Computed values

| Formula | Symmetry | Case | Method | Result |
|---|---|---|---|---|
| AlGa₂NP₂ | Imm2, orthorhombic | P = 2 GPa | r2SCAN | lowest q = 0 optical phonon frequency ν_opt (minus sign if imaginary) 91.66 cm^-1; directionally averaged lattice thermal conductivity κL at room temperature 35.30 W/(m K); average lattice thermal conductivity of the isotopically pure crystal at room temperature 36.23 W/(m K) |
| GaNi₂Pd | P4/mmm, tetragonal | biaxially strained by +1.6% in the (110) plane | PET-OMat-S (machine-learned potential) | lowest q = 0 optical phonon frequency ν_opt (minus sign if imaginary) 106.1 cm^-1 |